Computed values

[r²SCAN] VLaSr2O3N2 in P21/c, No. 14: ΔEf = -2.5 eV atom⁻¹
[r²SCAN] AlSi2C2N in Pmn21: mass density = 3.23 g/cm3, energy above the lowest-energy combination of other phases = 27 meV per atom, cohesion energy = 6.21 eV atom⁻¹
[r2SCAN+U] NiMgSb2O7 in P-1, No. 2: mass density = 5.90 g/cm3, energy above the lowest-energy combination of other phases = 64 meV per atom
[r2SCAN+rVV10] Ga2BaTe4 in Fddd, No. 70: bulk elastic modulus = 28 GPa
[r²SCAN] Mg2SrN2 in P-3m1, No. 164: shear elastic modulus = 77 GPa, E-modulus = 185 GPa
[r²SCAN] ZnCdSiO4 in Pnma, No. 62: mass density = 5.37 g/cm3, energy above the lowest-energy combination of other phases = 26 meV per atom, cohesion energy = 4.80 eV atom⁻¹
[r²SCAN] InRh2Mg in Fm-3m, No. 225: ΔEf = -0.6 eV atom⁻¹
[derived from HSE06, and from the study of self-trapping (r2SCAN+rVV10, with the carrier's self-interaction removed), with any spin-orbit correction] MgKTeCl in P21/c, No. 14: calculated energy gap, corrected for any spin-orbit coupling, minus the depth of the self-trapped hole (STH) state measured from the VBM = 2.19 eV
[r²SCAN] CsTa10Nb4W12S4 in P4/mmm: ΔEf = -0.4 eV atom⁻¹
[r²SCAN] RbSbTeO6 in P-31c, No. 163: ΔEf = -1.5 eV atom⁻¹
[r²SCAN] GdSiBO5 in P21/c: ΔEf = -3.2 eV atom⁻¹
[r²SCAN] Zr2Cu3NaO6 in P63/mcm, No. 193, (11-20) face: E_vac − E_VBM = 5.0 eV